Si0.5Ge0.5(100)-(2×1), with one Cl on each dimer atom, Ge2H6 adsorbed, 1.22 nm² cell, gas at 10 Pa / transition-state theory on optB88-vdW//r2SCAN+rVV10 (remark: not checked against measurements; a lower, reacted state exists; one random arrangement of the alloy) / lg θ_eq for molecular adsorption at 250 °C, with no reactions considered -8.9
the gas-phase reaction HfCl(NH2)3 → Hf(NH2)3 + Cl / ωB97M(2)//PBE0-D3(BJ) (remark: not checked against measurements) / bond-breaking enthalpy at 298 K 530.8 kJ mol⁻¹
atomic H adsorbed on Al-terminated θ-CuAl2(001) precovered with 10.9 O per nm², 1.46 nm² of surface per periodic cell / r2SCAN+rVV10//rev-vdW-DF2 (remark: the same calculation in rev-vdW-DF2 missed its lab check on clean surfaces; the surface itself rearranges; the layer has a lower arrangement that the search missed; may include a further rebuilding of the surface) / formation energy w.r.t. H2 gas -0.49 eV / change in adsorbate binding energy from the clean surface (positive = weakened, negative = strengthened) -0.42 eV
amorphous multicomponent oxide with In, Ga and Zn cations in a mole ratio of 2:1:2, In atom (bonded to 5 O; 3.73 Å from the defect) at an O vacancy holding two H (charge +2; as one H on metal and a hydroxyl; the missing O was bonded to 2 In and 2 Zn; nearest metals In at 2.2 Å, In at 2.6 Å, Zn at 2.7 Å, Zn at 3.0 Å and In at 3.8 Å) / LAK on r2SCAN geometries (remark: such values missed their lab check, which had only other elements; a learned potential made the glass; the structure isn't a minimum in HSE06; the sign means little, as η is near 1) / nuclear quadrupole interaction constant C_Q(¹¹⁵In) 229 MHz
reactant complex (RC) for the ligand-exchange reaction MoI4 + AlH(CH3)2 → MoHI3 + Al(CH3)2I in the gas phase, triplet multiplicity / ωB97X-D3(BJ) / scissile Mo–I bond distance 2.57 Å / molybdenum-iodine bond order from Mayer analysis for the bond that the reaction breaks 1.11 / scissile Al–H bond distance 1.60 Å / aluminum-hydrogen bond order from Mayer analysis for the bond that the reaction breaks 0.94 / r(Mo–H) for the bond made in the reaction 4.21 Å / bond order (Mayer) of the Mo–H bond formed on going from reactants to products 0.00
Al3Ni (space group No. 62), Al excess of 0.2 at.% / PBEsol + dilute-defect thermodynamics (remark: the same calculation in r2SCAN missed its lab check on diffusion in compounds; a lower path may exist) / effective activation energy for diffusion along b via the Al antisite-vacancy pair at 300 °C (formation + migration) 2.32 eV / effective activation energy for diffusion along b via the Ni antisite-vacancy pair at 300 °C (formation + migration) 5.34 eV
non-crystalline Al2O3 with 7.2 surface OH groups per square nanometer, reaction O-H* + MoO2Cl2 → O-MoO2Cl* + HCl at a full inhibitor layer of aniline (bound by aniline + OH* → C6H6N* + H2O; 4.5 per nm²), cell footprint 1.11 nm² / r2SCAN+rVV10 (remark: not checked against measurements; one patch of a glass that a learned potential made; the slab has a lower form) / ΔE, separated reactants → separated products 0.82 eV
reactant complex (RC) for the addition reaction WOCl4 + H2O → W(OH)2Cl4 in the gas phase, 2S+1 = 1 / r2SCAN-D4//ωB97X-D3(BJ) (remark: not checked against measurements) / enthalpy change from the free reactants at 298 K -60.2 kJ mol⁻¹
Bi at the Cu Σ3 (112)[1-10] symmetric tilt GB (fcc), 1 solute atom per 0.63 nm² / PBEsol (remark: only its sign in r2SCAN was checked against measurements) / Δ(2γ_int) per solute atom in the Rice-Wang model, solute in the as-cleaved position (negative = embrittling) -1.28 eV
Ti (space group P63/mmc), Fe on Ti's site at the I2 stacking fault on (0001) / r²SCAN (remark: this method missed its lab check; this method probably overstates the magnetism) / change in fault energy per 1% of sites, estimated for a dilute random solid solution -16.2 mJ/m²
3-layer stack of GaSe in AbbA BaaB AbbA stacking, stacking listed bottom to top, anions in uppercase / HSE06 on r2SCAN+rVV10 geometries (remark: not checked against measurements) / vacuum-aligned VBM (top-side vacuum, at fractional distance 0.12 from Γ to M) -5.823 eV / layer 1 contribution to the VBM (layers counted from the bottom) 25 % / layer 2 contribution to the VBM (layers counted from the bottom) 51 % / layer 3 contribution to the VBM (layers counted from the bottom) 25 % / E_CBM(Γ) − E_vac (top side) -3.570 eV / layer-projected weight of the conduction band minimum (CBM) on layer 1 from the bottom 29 %
gaseous InMe2(NSi2H6), name: (disilylamido)dimethylindium / ωB97M-V//ωB97X-D3(BJ) (remark: not checked against measurements) / first vertical ionization energy 8.99 eV / adiabatic ionisation potential (AIP) 8.23 eV / electron affinity E(optimized neutral) − E(optimized anion) 0.84 eV / VDE (anion) 1.81 eV
dissociation of adsorbed AlHI2 into AlI2* and H* on Al-terminated Al3Ta(110) / rev-vdW-DF2 (remark: this method missed its lab check; the top lies below the separated reactants or products) / intrinsic activation energy of the surface step, from the adsorbed reactant 0.55 eV / TS energy vs. gas-phase reactant -1.99 eV
amorphous Ga-Zn mixed oxide with a molar Ga-to-Zn ratio of 5:1, O atom (bonded to 3 Ga; 3.48 Å from the defect) at an O vacancy (charge +2; the missing O was bonded to 1 Ga and 2 Zn; nearest metals Ga at 2.3 Å, Zn at 2.9 Å, Ga at 2.9 Å, Zn at 2.9 Å and Ga at 3.3 Å) / HSE06 on r2SCAN geometries (remark: such values missed their lab check; a learned potential made the glass) / ¹⁷O quadrupolar coupling constant C_Q 5.64 MHz
Al(Me-amd)(C2H5)2 adsorbed on Al/Ni-terminated NiAl(110), Me-amd: N,N'-dimethylacetamidinate / detailed balance with unit sticking on rev-vdW-DF2 (remark: this method missed its lab check on binding energies) / log10 of the rate constant for desorption in s⁻¹ at 200 °C 6.8 / log10 of the rate constant for desorption in s⁻¹ at 300 °C 9.3 / log10 of the rate constant for desorption in s⁻¹ at 400 °C 11.1
the reaction CH2* → CH* + H* on Si-terminated Mo5Si3(110) / harmonic transition-state theory on r2SCAN+rVV10//rev-vdW-DF2 (remark: the same calculation in rev-vdW-DF2 missed its lab check on barriers) / lg(k_fwd/s⁻¹) at 200 °C 7.6 / lg(k_fwd/s⁻¹) at 300 °C 8.6 / lg(k_fwd/s⁻¹) at 400 °C 9.2 / log10 of the site-normalized backward rate constant in s⁻¹ at unit coverages, 300 °C 6.0
elementary step *AlH(Me-amd) → *AlH + *Me-amd on the Al/Rh termination of RhAl(110), Me-amd: N,N'-dimethylacetamidinate / r2SCAN+rVV10//rev-vdW-DF2 (remark: the same calculation in rev-vdW-DF2 missed its lab check; a much lower path may exist; DFT didn't follow the whole path) / intrinsic activation energy of the surface step, from the adsorbed reactant 2.25 eV
the gas-phase reaction ScCp3 + NH3 → ScCp2(NH2) + CpH / transition-state theory on r2SCAN-D4//PBE0-D3(BJ) (remark: not checked against measurements; the saddle lies below the separated products; the barrier from the reactants' complex may be much higher) / lg(k′/s⁻¹) at 200 °C and 100 Pa coreactant partial pressure, pseudo-first-order 1.3 / lg(k′/s⁻¹) at 300 °C and 100 Pa coreactant partial pressure, pseudo-first-order 1.5 / lg(k′/s⁻¹) at 400 °C and 100 Pa coreactant partial pressure, pseudo-first-order 1.7
pristine W(110), surface W atom (bonded to 10 W, and to O of the adsorbate; 0.1 Å above the adsorbate-free surface's top heavy atom; one of 2 alike) beside intact adsorbed Mo(CO)6, θ = 0.88 nm⁻² / r2SCAN ΔSCF on r2SCAN+rVV10 geometries (remark: its lab check passed, but had no case like this; at best metastable, as a reacted form is lower) / W 4f7/2 binding energy (referenced to the Fermi level, calibrated to one measured line) 31.36 eV / W 4f7/2 chemical shift referenced to the substrate's own W 4f7/2 line -0.03 eV / W 4f7/2 core-level shift excluding final-state screening, relative to the same line of the substrate 0.14 eV / final-state term of ΔE_B(W 4f7/2) relative to the substrate peak -0.17 eV
hexagonal WC (space group P-6m2), r2SCAN structure / PBEsol / v_F (Fermi-surface average) 5.50 ×10⁵ m/s
beta-N4Si3, P_Si–H_i complex, charge -1, spin 1/2, about C1 symmetry, nucleus: H with 1 N at 1.02 Å, part of the defect, 2.65 Å from the atom with the most spin / PBEsol on HSE06 geometries (remark: this charge is never the stable one) / A_iso(¹H) -0.06 MHz / ¹H anisotropic hyperfine constant b (A∥ = a + 2b) 2.05 MHz / net unpaired spin inside the atomic Voronoi polyhedron 0.003 electrons
H-transfer step from adsorbed CH3C(CH3)OH to the Ni(111) surface, CH3C(CH3)OH* → CH3C(CH3)O* + H* / harmonic transition-state theory on rev-vdW-DF2 (remark: this method missed its lab check on barriers) / lg(k_fwd/s⁻¹) at 200 °C 8.1 / lg(k_fwd/s⁻¹) at 300 °C 9.0 / lg(k_fwd/s⁻¹) at 400 °C 9.7 / log10 of the site-normalized backward rate constant in s⁻¹ at unit coverages, 300 °C 3.2
Pca2₁ HfO2 with 6.25% Mg on cation sites, compensated by vacancies on 3.12% of O sites, (001) film, 0% biaxial strain, one Hf30Mg2O62 SQS / HSE06 on r2SCAN+rVV10 geometries (remark: not checked against measurements) / calculated energy gap (counting any defect levels) 5.5 eV
ordered Ga0.125Al0.875N (space group No. 8), O_i, chemically ordered alloy / r²SCAN / net atomic charge of O from Bader analysis, defect charge state +1 -1.08 e / net atomic charge of O from Bader analysis, defect charge state 0 -1.14 e / net atomic charge of O from Bader analysis, defect charge state -2 -1.76 e